scalar-relativistic MP2 gives the isolated neutral Sn–W diatomic system (lowest-energy state found, with respect to the isolated atoms) (remark: not checked against measurements) a pair interaction energy at an interatomic distance of 0.45 Å of 5633.7 eV and a pair interaction energy at an interatomic distance of 1 Å of 280.2 eV.
PBEsol + defect scattering theory gives off-center N on Si's site in Hf2Si in I4/mcm (remark: not checked against measurements) an isotropic average of the dilute-limit defect resistivity per at.% of 12.1 μΩ cm per at.%.
r2SCAN-D4//ωB97X-D3(BJ) gives gaseous RuH2Cl⁻ (triplet, anion of: chlorodihydridoruthenium) (remark: the singlet is spin-contaminated, so the true gap is probably about twice this) a singlet–triplet electronic energy gap (ES − ET) of 0.40 eV.
r2SCAN+rVV10 predicts that Fe/Mo(110) (single adatom) has a shortest adatom–Mo bond length at the saddle point of the hop with the lowest activation energy of 2.42 angstrom, a perpendicular height at the transition state for the most favourable hop, referenced to the clean surface's highest atom of 1.93 angstrom, a Bader partial charge at the lowest-barrier hop's transition state of 0.01 e and an abs(ms) of the adatom from Hirshfeld partitioning, saddle point of the lowest-barrier hop of 3.13 μB.
transition-state theory on HSE06-D3(BJ)//r2SCAN+rVV10 gives the reaction O-H* + Ru(PhEt)(Et-chd) → O-Ru(PhEt)(Et-chd·H)* (Ru(PhEt)(Et-chd) = (1-ethyl-1,4-cyclohexadiene)(ethylbenzene)ruthenium) at a full inhibitor layer of acetic acid (bound by AcOH + OH* → C2H3O2* + H2O; 3.4 per nm²) on OH-terminated amorphous SiO2 (4.1 OH nm⁻²) (in-plane cell area 1.45 nm², pressure of the gas 10 Pa) (remark: not checked against measurements; a spectator ligand has slipped on or left its metal; an unconfirmed saddle; one patch of a glass that a learned potential made; the product can fall back, so it assumes a further step that takes 1 s; the slab has a lower form; with estimated vibrations) a log₁₀ of the net reaction rate per surface site (s⁻¹) at 150 °C, side reactions ignored of -33.4, a log₁₀ of the net reaction rate per surface site (s⁻¹) at 250 °C, side reactions ignored of -30.1 and a log₁₀ of the net reaction rate per surface site (s⁻¹) at 350 °C, side reactions ignored of -27.9.
B2GP-PLYP-D3(BJ)//ωB97X-D3(BJ) gives the gas-phase reaction e + W(CO)(NO) → NO⁺ + W(CO) + 2e (remark: not checked against measurements; spin-contaminated; a ground state's spin is unsure) a minimum energy thermochemically required for the reaction at 0 K of 12.88 eV.
r²SCAN predicts that a Zn atom (with a share of the trapped electrons; neighbours O at 1.92 and 1.95 Å; nearest metal In at 2.53 Å; 2.09 Å from the defect) at an O vacancy (charge 0; the missing O was bonded to 2 In and 1 Zn; nearest metals In at 1.8 Å, Zn at 2.1 Å, In at 2.5 Å, Ga at 3.1 Å and Ga at 3.6 Å) in low-density a-InGaZnO4 model with ρ = 5.24 g·cm⁻³ (remark: a learned potential made the glass) has a ns(defect) − ns(no defect) within the same atom's sphere of 0.08.
LDA predicts that wurtzite AlN doped with 4.17% Lu on the cation sites (cell relaxed to zero stress, single Al46Lu2N48 SQS, all units switched together via the layered hexagonal phase) (remark: the same calculation in r2SCAN+rVV10 missed its lab check; real films switch at far lower fields) has an intrinsic coercive field for forward switching, from the steepest slope of the energy path of 26.3 MV/cm and a homogeneous-switching coercive field from the path's steepest slope, backward of 26.3 MV/cm.
scalar-relativistic ωB97M-V predicts that the isolated neutral O–W diatomic system (lowest-energy state found, with respect to the isolated atoms) (remark: not checked against measurements; lacks spin-orbit coupling, which matters here) has a pair interaction energy at an interatomic distance of 0.8 Å of 145.0 eV, a pair interaction energy at an interatomic distance of 0.9 Å of 80.72 eV, a pair interaction energy at an interatomic distance of 1 Å of 43.88 eV, a pair interaction energy at an interatomic distance of 1.1 Å of 21.83 eV, a pair interaction energy at an interatomic distance of 1.2 Å of 8.530 eV and a pair interaction energy at an interatomic distance of 1.3 Å of 0.585 eV.
r2SCAN+rVV10 gives a shorted capacitor of tetragonal (P4mm) KNbO3 (001) between LaO-ended LaNiO3(001) electrodes (17 cation planes thick, ending in NbO2, cubic perovskite LaNiO3 strained to fit the film, abrupt single-domain model, planes counted from the interface that the polarization points away from) (remark: not checked against measurements) a N(EF) in cation plane 7 of 0.30 per eV per cation, a N(EF) in cation plane 8 of 0.0055 per eV per cation, a N(EF) in cation plane 9 of 0.57 per eV per cation, a N(EF) in cation plane 10 of 0.0096 per eV per cation, a N(EF) in cation plane 11 of 0.86 per eV per cation and a N(EF) in cation plane 12 of 0.011 per eV per cation.
r2SCAN+rVV10//rev-vdW-DF2 gives Al(C2H5)2* → Al(C2H5)* + C2H5* on Al-terminated θ-CuAl2(001) (remark: the same calculation in rev-vdW-DF2 missed its lab check) an energy barrier for the surface reaction from the adsorbed initial state of 0.15 eV.
ωB97M-V/C-PCM//B3LYP-D4 predicts that the hydrolytic cleavage of the Si-Si bond of Si(SiH3)2(OH)-SiH3 in liquid water (cluster model for Si) (associative pathway in pure water, 4 extra explicit H2O) (remark: this method missed its lab check) has a Gibbs energy change ΔG for forming the prereaction complex from the separated reactants at 25 °C of 22.8 kJ/mol, a Gibbs free energy of the first transition state (Si-O bond formation and 2 H transfers) relative to the separated reactants at 25 °C of 106.4 kJ/mol, a ΔG of the first intermediate (adduct) vs. separated reactants at 25 °C of 102.6 kJ/mol, a free energy of intermediate 2 (an adduct) with respect to the isolated reactants at 25 °C of 103.3 kJ/mol, a Gibbs energy of the third transition state relative to the separated reactants (Si-Si breaks and H transfer, 25 °C) of 113.5 kJ/mol and a relative Gibbs energy of IM3 at 25 °C (bond broken, new group bound to the center, separated reactants = 0) of 105.2 kJ/mol.
PBE0-D3(BJ)//ωB97X-D3(BJ) predicts that the gas-phase reaction e + PH2(SiH3) → PH(SiH3) + H⁺ + 2e (remark: not checked against measurements) has a minimum energy thermochemically required for the reaction at 0 K of 16.97 eV.
transition-state theory on r2SCAN+rVV10 predicts that H2 adsorbed on a full inhibitor layer of ethanethiol (bound by EtSH → C2H5S* + ½ H2; 6.1 per nm²) on clean copper (111) surface (in-plane cell area 1.48 nm², pressure of the gas 10 Pa) (remark: this method missed its lab check on layers' densities and losses) has a log10 of the fractional coverage of physisorbed or chemisorbed intact molecules in equilibrium with the gas at 250 °C, not counting reactions of -6.4.
HSE06 on r2SCAN geometries (VASP) predicts that Mg_Ga at the ESF on the (111) plane in cubic gallium monoarsenide in F-43m (charge state -1, relative to its bulk site on the lower-energy side of the polar fault) (remark: not checked against measurements; uncertain by about 0.005 eV from the potential step across the fault) has a segregation energy E_seg (negative if favorable) in locally cubic stacking, 1.2 Å from the fault center on the anion-face side of -0.013 eV, a segregation energy in a hexagonally stacked layer 2.0 Å from the fault centre towards the cation face of -0.018 eV and a segregation energy E_seg (negative if favourable) in locally hexagonal stacking, 4.5 Å from the fault centre on the anion-face side of -0.024 eV.
LC-ωPBE-D3(BJ)/SMD//B3LYP-D4 predicts that the aqueous cleavage of the B-N bond of B(OH)2-NHSiH3 (a cluster model of SiBN) by OH⁻ (3 further explicit waters, etchant at 1 mol/L, associative path) (remark: this method missed its lab check) has a Gibbs free energy barrier at 25 °C (largest rise from the reactants or any preceding minimum) of 60.8 kJ/mol and a log10 of the pseudo-first-order Eyring rate constant per bond in s⁻¹ at 25 °C and 1 mol/L etchant of 2.1.
PBE0-D3(BJ)//ωB97X-D3(BJ) predicts that the production of CF3⁻ plus Sb(CF3) by dissociative attachment of a free electron to vapor-phase Sb(CF3)2 (remark: not checked against measurements) has a minimum energy thermochemically required for the reaction at 0 K of 0.58 eV.
LDA gives anatase TiO2 with 1 Sn for Ti in 8 formula units ((101) film at +2% biaxial strain, space group Cm) (remark: not checked against measurements) a ΔE_strain relative to the unstrained structure of 25.1 meV per formula unit and an average in-plane stress σ_avg (> 0 for tension) of 5.7 GPa.
harmonic transition-state theory on rev-vdW-DF2 predicts that Ru(PF3)5* dissociation into Ru(PF3)4* and PF3* on O-precovered Ru(0001) (7.5 O/nm²) (A = 1.59 nm²) (remark: this method missed its lab check on clean surfaces' barriers) has a log10 of the forward rate constant in s⁻¹ at 200 °C of 2.1, a log10 of the forward rate constant in s⁻¹ at 300 °C of 3.9, a log10 of the forward rate constant in s⁻¹ at 400 °C of 5.2 and a log10 of the probability of reaction per impinging gas molecule at 300 °C, provided the layer does not block it of -8.7.
harmonic transition-state theory on RPBE//rev-vdW-DF2 predicts that Al–ligand bond scission in Al(CH3CH(CH2)CH3)Cl* yielding AlCl* and CH3CH(CH2)CH3* on the Al/Ir-terminated (110) surface of IrAl has a log10 of the forward rate constant in s⁻¹ at 200 °C of 3.7, a log10 of the forward rate constant in s⁻¹ at 300 °C of 5.1, a log10 of the forward rate constant in s⁻¹ at 400 °C of 6.2 and a log10(k_rev/s⁻¹) at 300 °C, per site at unit coverages of 3.9.
HSE06 on r2SCAN geometries gives an O atom (bonded to 3 In; 3.40 Å from the defect) at an O vacancy (charge +2; the missing O was bonded to 2 In, 1 Ga and 1 Zn; nearest metals Zn at 2.0 Å, Ga at 2.4 Å, In at 2.4 Å, In at 2.4 Å and Zn at 3.2 Å) in amorphous multicomponent oxide with In, Ga and Zn cations in a mole ratio of 2:1:2 (remark: such values missed their lab check; a learned potential made the glass; includes a lasting rearrangement of the glass) a ¹⁷O quadrupolar coupling constant C_Q of 5.26 MHz.
HISS predicts that one N atom replacing one O atom in a-In2O3 (at an O site with original In–O bond lengths of 2.12, 2.12, 2.18 and 2.25 Å) (remark: a learned potential made the glass; not checked against measurements, and a related check on crystals missed; one site in one model) has a reaction energy Er for occupying the vacant O site from ½N2 (charge state going from 0 to -1, electron chemical potential at the CBM, negative if downhill) of -0.43 eV and a reaction energy Er for occupying the vacant O site from ½N2 (charge state going from +2 to -1, electron chemical potential at the CBM, negative if downhill) of -0.25 eV.
scalar-relativistic CCSD(T) predicts that the isolated neutral Ti–Te diatomic system (energies in the center-of-mass system, classical scattering by the repulsive branch of the lowest state identified) (remark: not checked against measurements; less sure, as one determinant describes the pair poorly) has a transport cross-section σtr at E = 100 eV of 4.78 Å², a transport cross-section σtr at E = 300 eV of 2.89 Å², a transport cross-section σtr at E = 1000 eV of 1.47 Å² and a transport cross-section σtr at E = 3000 eV of 0.751 Å².
r2SCAN+rVV10 gives pyridine adsorbed on bare monoclinic ZrO2(-111) (coverage 0.75 per nm², intact) a net QTAIM charge of the adsorbate of 0.06 e and an adsorption-induced vacuum level shift of -1.04 eV.
rev-vdW-DF2 with HSE06 band edges predicts that arsenic in an interstitial position (As_i) in triclinic ordered GeSe0.75S0.25 in P-1 (chemically ordered alloy, elemental reservoirs (Δμi = 0 for all species)) (remark: a lower state may be missing; not checked against measurements) has a defect formation energy at mid-gap of 1.24 eV and a favored charge state for the Fermi level at the gap center of -1 e.
HSE predicts that a missing S atom in an unsupported single layer of 2H-MoS2 under an in-plane biaxial tensile strain of 4% (remark: not checked against measurements) has a formation energy of the neutral defect relative to α-S of 3.43 eV, a neutral defect formation energy (Mo-rich) of 2.05 eV and a neutral defect formation energy (S-rich) of 3.43 eV.
scalar-relativistic CCSD(T) predicts that the isolated neutral Ca–Re diatomic system (lowest state identified, atoms colliding head-on, vs. initial relative kinetic energy) (remark: not checked against measurements; lacks spin-orbit coupling, which matters here) has a distance of closest approach r0 at E = 3 eV of 1.920 angstrom, a distance of closest approach r0 at E = 10 eV of 1.605 angstrom, a distance of closest approach r0 at E = 30 eV of 1.354 angstrom and a distance of closest approach r0 at E = 100 eV of 1.079 angstrom.
ωB97X-D3(BJ) predicts that gaseous ZnMe(vinyl) (name: methyl(vinyl)zinc) has a zero-point vibrational energy of 2.100 eV.
ωB97M(2)//PBE0-D3(BJ) predicts that the gas-phase reaction Ga(iPr-fmd)3 → Ga(iPr-fmd)2 + iPr-fmd (iPr-fmd: N,N'-diisopropylformamidinato) (remark: not checked against measurements) has a reaction enthalpy for bond cleavage at 298 K of 371.2 kJ/mol.
rev-vdW-DF2 predicts that CH3 adsorbed on Rh(111) precovered with 3.0 CH2CHCH2 per nm² (1.01 nm² cell) (remark: this method missed its lab check on clean surfaces) has an energy of adsorption (negative = exothermic) of -1.97 eV and an adsorption energy penalty vs. the clean surface (positive = weaker binding) of 0.16 eV.
r2SCAN with half a core hole predicts that an O atom (neighbours Ga at 1.96 Å (which has 5 O), In at 2.04 Å (5 O), In at 2.20 Å (5 O), In at 2.24 Å (6 O)) in amorphous multicomponent oxide with In, Ga and Zn cations in a mole ratio of 3:1:2 (defect-free cell from quench 4, reconstructed into a lower-energy geometry, 1 eV spectral smearing, energy scale anchored to the experimental peak of ZnO) (remark: not checked against measurements; a learned potential made the glass) has a peak absorption cross section at the oxygen K edge (1st peak out of 4) of 0.87 Mb, an O K-edge XAS peak cross-section (peak 2 of 4) of 0.99 Mb, a peak absorption cross section σ_peak at the oxygen K edge (3rd peak out of 4) of 0.91 Mb and an absolute height of the 4th of 4 oxygen K-edge XAS peaks of 0.79 Mb.
r2SCAN+rVV10 predicts that t-phase HfO2 (P42/nmc) with 3.12% Ca (cation-site basis) and 1.56% compensating O vacancies (O-site basis) (epitaxially strained to the (001) plane of the polar phase at -3% biaxial strain, in its own lowest-energy orientation, single Hf31CaO63 SQS) (remark: this method missed its lab check) has an energy relative to the polar orthorhombic Pca2_1 film of 30.2 meV per formula unit.